DFT results

According to r2SCAN, MgP$_2$O$_6$ (magnesium metaphosphate) (C2/c) has an optical permittivity ε$_{opt}$ of 2.54, a vibrational part of the static dielectric constant of 3.16, an index of refraction of 1.59, a refractive index anisotropy (Δn) of 0.045, an electronic zero-frequency reflectivity R(0) of 0.053 and an electronic polarizability volume of 8.22 Å³ per formula unit. As measured, MgP2O6 (amorphous) has a refractive index of 1.4974 (at 546.1 nm). According to r2SCAN, SmRu2 (P63/mmc) has a vibrational free energy F$_{vib}$ at T = 50 K of 23 meV per atom, a vibrational free energy F$_{vib}$ at T = 100 K of 17 meV per atom, a vibrational free energy F$_{vib}$ at T = 200 K of -7 meV per atom, a vibrational free energy F$_{vib}$ at T = 298 K of -43 meV per atom, a vibrational free energy F$_{vib}$ at T = 600 K of -197 meV per atom and a vibrational free energy F$_{vib}$ at T = 1000 K of -461 meV per atom. According to r2SCAN, GaLaOSe$_2$ (Pca2$_1$) has a largest electro-optic tensor element r$_{ij}$ of 1.57 pm/V, a largest product of the cubed refractive index and the Pockels coefficient of 25.0 pm/V and a largest n³r divided by the dielectric constant along the field of 1.49 pm/V. According to HSE06 with spin–orbit coupling, holes in Ca5Al2Sb6 (Pbam) has a Seebeck coefficient at 900 K and a carrier concentration of 1e+18 cm⁻³ of 63 μV/K, a Seebeck coefficient at 900 K and a carrier concentration of 1e+19 cm⁻³ of 300 μV/K, a Seebeck coefficient at 900 K and a carrier concentration of 1e+20 cm⁻³ of 221 μV/K and a Seebeck coefficient at 900 K and a carrier concentration of 1e+21 cm⁻³ of 40 μV/K. At the r2SCAN level, SbP3O9 (C2221) shows a Fröhlich coupling constant α for holes of 8.51 and an average LO phonon energy of 41 meV. At the r2SCAN level, BaZrAs$_2$O$_8$ (C2/m) shows an optical permittivity ε$_{opt}$ of 3.09, an index of refraction of 1.76, a refractive index anisotropy (Δn) of 0.015, an electronic zero-frequency reflectivity R(0) of 0.076, an electronic polarizability volume of 18.9 Å³ per formula unit and a wavenumber of the highest-lying longitudinal polar phonon of 958 cm-1. According to r²SCAN+rVV10, AlSr$_3$As$_3$ (Cmce) (for T = 600 K) has a 50% quantile of the κ$_L$-weighted phonon frequency distribution for a 100 nm grain size of 39 cm-1 and a 90% quantile of the κ$_L$-weighted phonon frequency distribution for a 100 nm grain size of 108 cm-1. At the r2SCAN level, Ca$_2$BaF$_8$ (C2/m) (remark: has imaginary modes) shows an optical permittivity ε$_{opt}$ of 2.86, an index of refraction of 1.69, a refractive index anisotropy (Δn) of 0.475, an electronic zero-frequency reflectivity R(0) of 0.066, an electronic polarizability volume of 14.8 Å³ per formula unit and a wavenumber of the highest-lying longitudinal polar phonon of 524 cm-1. At the HSE06 with spin–orbit coupling level, conduction electrons in LaAgMo$_2$O$_8$ (silver lanthanum double molybdate) (I$\bar{4}$) shows a Seebeck coefficient at 300 K and a carrier concentration of 1e+18 cm⁻³ of -626 μV/K, a Seebeck coefficient at 300 K and a carrier concentration of 1e+19 cm⁻³ of -428 μV/K, a Seebeck coefficient at 300 K and a carrier concentration of 1e+20 cm⁻³ of -233 μV/K and a Seebeck coefficient at 300 K and a carrier concentration of 1e+21 cm⁻³ of -61 μV/K. At the HSE06 with spin–orbit coupling level, conduction electrons in Sc$_2$SeS$_2$ (Immm) shows a largest ratio of power factor to scattering time at 300 K with a thermopower of at least 100 μV/K in magnitude of 9.3 ×10¹⁰ W/(m K² s). According to r2SCAN, InVO$_4$ (indium orthovanadate) (Pnc2) has an In phonon band center of 167 cm-1, a V phonon band center of 371 cm-1 and an O phonon band center of 446 cm-1. At the r²SCAN and HSE06 level, bandylite (CuBO$_4$H$_4$Cl) shows a static ε$_r$ of 6.4.